DFT results

Compound & Space group & Case & Functional & Remark & Result \\
\hline
NiPt$_5$As & #47 & Ge$_\text{As}$ center, substituted fraction x = 1/4 & PBEsol+DMFT & - & maximum PM-phase persistent d-shell moment 0.550 μ_B; largest unscreened (instantaneous) d-shell local moment 1.065 μ_B \\
BiNiTe & #156 & P$_\text{Bi}$ center, substituted fraction x = 1/9 & PBEsol+DMFT & - & maximum PM-phase persistent d-shell moment 0.051 μ_B; largest unscreened (instantaneous) d-shell local moment 0.985 μ_B \\
Ga$_2$Rh$_3$Mn(11-20) surface & #164 & 6.3 Å thick & PBEsol+DMFT & - & maximum PM-phase persistent d-shell moment 4.084 μ_B; largest unscreened (instantaneous) d-shell local moment 4.168 μ_B \\
Fe2SSe & P4mm & - & PBEsol+DMFT & - & maximum PM-phase persistent d-shell moment 0.363 μ_B; largest unscreened (instantaneous) d-shell local moment 1.850 μ_B \\
Mn2O3 & Ia-3 & - & PBEsol+DMFT & - & maximum PM-phase persistent d-shell moment 3.926 μ_B; largest unscreened (instantaneous) d-shell local moment 4.004 μ_B \\
Pd$_3$Ta$_2$ & #139 & - & PBEsol+DMFT & - & maximum PM-phase persistent d-shell moment 0.029 μ_B; largest unscreened (instantaneous) d-shell local moment 0.825 μ_B \\
Al$_2$Cu$_2$Ni & #166 & - & PBEsol+DMFT & - & maximum PM-phase persistent d-shell moment 0.214 μ_B; largest unscreened (instantaneous) d-shell local moment 0.986 μ_B \\
Ni$_5$Mg(010) surface & #65 & 10.7 Å thick & PBEsol+DMFT & - & maximum PM-phase persistent d-shell moment 0.601 μ_B; largest unscreened (instantaneous) d-shell local moment 1.013 μ_B; m*/m$_{band}$ 2.878 \\
TiCo5Al4 & P4/mmm & - & PBEsol+DMFT & - & maximum PM-phase persistent d-shell moment 0.215 μ_B; largest unscreened (instantaneous) d-shell local moment 1.592 μ_B; m*/m$_{band}$ 1.445 \\
WMo & Fd-3m & - & PBEsol+DMFT & - & maximum PM-phase persistent d-shell moment 0.050 μ_B; largest unscreened (instantaneous) d-shell local moment 1.729 μ_B; m*/m$_{band}$ 1.045 \\
Co$_2$MnGe & #225 & Be$_\text{Mn}$ center, substituted fraction x = 1/8 & PBEsol+DMFT & - & maximum PM-phase persistent d-shell moment 3.380 μ_B; largest unscreened (instantaneous) d-shell local moment 3.567 μ_B \\
MoCoAs$_2$(10-10) surface & #194 & 5.9 Å thick & PBEsol+DMFT & - & maximum PM-phase persistent d-shell moment 0.781 μ_B; largest unscreened (instantaneous) d-shell local moment 1.943 μ_B; m*/m$_{band}$ 1.631 \\
Mn2FeAl3 & P4/mmm & - & PBEsol+DMFT & - & maximum PM-phase persistent d-shell moment 2.108 μ_B; largest unscreened (instantaneous) d-shell local moment 2.658 μ_B \\
InAu$_5$Mn & #123 & neutral Vac$_\text{Mn}$ center, 28-atom simulation cell & PBEsol+DMFT & - & maximum PM-phase persistent d-shell moment 4.010 μ_B; largest unscreened (instantaneous) d-shell local moment 4.076 μ_B \\
Cr$_2$Y$_2$CSi$_2$(100) surface & #12 & 12.8 Å thick & PBEsol+DMFT & - & maximum PM-phase persistent d-shell moment 4.082 μ_B; largest unscreened (instantaneous) d-shell local moment 4.209 μ_B \\
Ni$_4$MnCa$_2$As$_3$ & #115 & - & PBEsol+DMFT & not the ground state & maximum PM-phase persistent d-shell moment 3.656 μ_B; largest unscreened (instantaneous) d-shell local moment 3.776 μ_B \\
AlCo$_2$Ir(110) surface & #123 & 5.5 Å thick & PBEsol+DMFT & - & maximum PM-phase persistent d-shell moment 0.645 μ_B; largest unscreened (instantaneous) d-shell local moment 1.561 μ_B; m*/m$_{band}$ 1.715 \\
Al$_2$CoHf & #123 & neutral Vac$_\text{Co}$ center, 32-atom simulation cell & PBEsol+DMFT & - & maximum PM-phase persistent d-shell moment 0.342 μ_B; largest unscreened (instantaneous) d-shell local moment 1.364 μ_B \\
TiAg$_2$Li$_2$S$_4$ & #121 & - & PBEsol+DMFT & - & maximum PM-phase persistent d-shell moment 0.000 μ_B; largest unscreened (instantaneous) d-shell local moment 1.491 μ_B \\
NbVN2 & P-6m2 & Sn substituting for Nb (site 2 of 2), 1 in 12 & PBEsol+DMFT & - & maximum PM-phase persistent d-shell moment 0.175 μ_B; largest unscreened (instantaneous) d-shell local moment 1.705 μ_B \\
CoSeBr & #12 & two-dimensional structure, 1-layer slab & PBEsol+DMFT & - & maximum PM-phase persistent d-shell moment 0.000 μ_B; largest unscreened (instantaneous) d-shell local moment 1.327 μ_B \\
MnAsSe4 & C2/m & sheet, 2 layers & PBEsol+DMFT & - & maximum PM-phase persistent d-shell moment 2.882 μ_B; largest unscreened (instantaneous) d-shell local moment 3.180 μ_B \\
Pt$_2$CrV & #123 & - & PBEsol+DMFT & - & maximum PM-phase persistent d-shell moment 1.469 μ_B; largest unscreened (instantaneous) d-shell local moment 2.515 μ_B; m*/m$_{band}$ 2.348 \\
NbHf$_4$C$_5$ & #12 & - & PBEsol+DMFT & - & maximum PM-phase persistent d-shell moment 0.087 μ_B; largest unscreened (instantaneous) d-shell local moment 1.645 μ_B \\